Computed values

H-terminated Si(110) (one H per surface Si atom), etch step (*Si)(*SiH)2SiH + H2O(g) → (*Si)(*SiH)2Si(OH) + H2(g) (H2O replacing H), 1.25 nm² slab model
functional: transition-state theory on HSE06-D3(BJ)//r2SCAN+rVV10
remark: r2SCAN+rVV10 missed its lab check on barriers
log10 of the rate of passage through the TS in s⁻¹ per free site from the gas-phase reactant at 1 Torr and 25 °C: -21.6
log10 of the rate of passage through the TS in s⁻¹ per free site from the gas-phase reactant at 1 Torr and 250 °C: -11.4
log10 of the rate of passage through the TS in s⁻¹ per free site from the gas-phase reactant at 1 Torr and 600 °C: -5.9
log10 of the rate constant in s⁻¹ for reaction from the adsorbed state at 25 °C: -15.5

diamond-cubic Ge, N-P pair (N_Ge–P_Ge), at the measured lattice, charge 0, atom: Ge with 1 N at 1.94 Å and 3 Ge at 2.45 to 2.53 Å, 1.9 Å from the defect
functional: HSE06 ΔSCF on r2SCAN geometries
remark: such values missed their lab check; one k-point can split like atoms by about 0.3 eV
ΔEB(Ge 2p) relative to the perfect crystal: 0.47 eV

the aqueous cleavage of the Si-N bond of Si(OSi(OH)3)(OH)2-NHSiH3 (a cluster model of nitride with silica on it) by water (helped by H3PO4), 3 further explicit waters, etchant at 1 mol/L, associative path
functional: LC-ωPBE-D3(BJ)/SMD//B3LYP-D4
remark: this method missed its lab check; the change with temperature is unreliable; ωB97M-V's Si-N barriers are far below those from measured etch rates
log10 of the reaction rate per bond in 1/s from the Eyring equation at 80 °C with 1 M etchant: 4.9
log10 of the reaction rate per bond in 1/s from the Eyring equation at 160 °C with 1 M etchant: 4.1

O vacancy with added NH near the interface of amorphous HfO2 on amorphous InGaZn4O7, 0.6 angstroms inside the InGaZn4O7 (amorphous) from interface 1
functional: hybrid DFT (HSE06)
remark: one site in one model
net spin moment, q = +1: 1 Bohr magnetons
Hirshfeld spin population of the most spin-polarized atom, N, charge state +1: 0.76 Bohr magnetons